Computed values

* the gas-phase dissociative ionization e⁻ + TaCl(NH2) → Ta(NH2) + Cl⁺ + 2 e⁻: B2GP-PLYP-D3(BJ)//ωB97X-D3(BJ) (remark: not checked against measurements; a ground state's spin is unsure; spin-contaminated) thermochemical threshold energy at 0 K 17.91 eV
* SiHF₂_ads → SiF₂_ads + H_ads on silicon-terminated tetragonal WSi₂(112): rev-vdW-DF2 (remark: this method missed its lab check) activation barrier from the adsorbed reactant 0.61 eV
* reaction Ta(N(CH3)2)3(NH3)* → Ta(N(CH3)2)3(NH2)* + H* on N-terminated ε-TaN(10-11): r2SCAN+rVV10//rev-vdW-DF2 (remark: this method puts whole depositions too far uphill) reaction energy (each species adsorbed separately) -1.84 eV
* gas-phase dissociation WOCl4(SMe2) → WCl4(SMe2) + O: ωB97M-V//ωB97X-D3(BJ) (remark: not checked against measurements) bond dissociation energy at 0 K 5.43 eV
* free pair of neutral lithium and titanium atoms, lowest-energy electronic solution found, head-on encounter, energy as ECM: scalar-relativistic LDA (remark: not checked against measurements) distance of closest approach (at 1 eV) 1.627 Å, distance of closest approach (at 3 eV) 1.383 Å, distance of closest approach (at 10 eV) 1.111 Å, distance of closest approach (at 30 eV) 0.883 Å, distance of closest approach (at 100 eV) 0.622 Å, distance of closest approach (at 300 eV) 0.4165 Å
* CaAg₂Ge₂ [I4/mmm, no. 139], r²SCAN geometry: PBEsol mean Fermi velocity 9.09 ×10⁵ m/s
* gaseous iodine pentafluoride (IF5), F atom (bonded to I; F-I 1.83 Å), isolated molecular species: RPBE ΔSCF on r2SCAN+rVV10 geometries core-level F 1s binding energy (from the vacuum level, calibrated to one measured line) 693.60 eV, core-level F 1s binding-energy shift (relative to F bonded to H in gaseous HF) -0.71 eV
* RuO₃* → RuO₂* + O* on Ru(0001) precovered with 15.7 Si/nm², cell cross-section 1.02 nm^2: rev-vdW-DF2 (remark: this method missed its lab check on clean surfaces' barriers; the surface itself rearranges; an adsorbed state may be short-lived; the barrier may be far too high, as the path may not begin at the reactant's lowest pose; the layer is metastable; only an estimate, as no saddle converged) activation barrier from the adsorbed reactant 0.42 eV